Zr2S3Se (Pm) by rVV10 → B0 37 GPa
B3AlSb3As (Amm2), at 1.5 GPa by HSE06 (remark: without LO-TO splitting) → highest optical phonon frequency at Γ 624 cm⁻¹
Cs2Cd2SnTe4 (No. 12) by r²SCAN → directionally averaged hole effective mass (harmonic mean) 0.843 m0
CsRb3Sb2F10 (Amm2) by r²SCAN+SOC (remark: doubtful: it includes the strain energy of another functional's geometry) → mixing energy relative to Rb2SbF5 and Cs2SbF5 in the Cmcm structure 6.232 meV per atom
SnGeSeTe (No. 31) by r²SCAN+rVV10 → directionally averaged hole effective mass (harmonic mean) 0.340 m0, isotropic shear modulus μ (Hill approximation) 16.61 GPa, VRH-averaged elastic modulus E 41.23 GPa, ν (Hill average) 0.241
Sr2AuO2Cl (No. 166) by PBEsol → atomic volume 21.6 Å3/atom
In5Ga2As3Bi4 (No. 160) by PET-MAD-S 1.6 (machine-learned potential) → atomic volume 32.2 Å3/atom
ZrTiPd (No. 129) by PET-OMat-S (machine-learned potential) (remark: doubtful: it relaxed to a cell whose proportions differ from the given one's by over 8%; without LO-TO splitting) → highest optical phonon frequency at Γ 284 cm⁻¹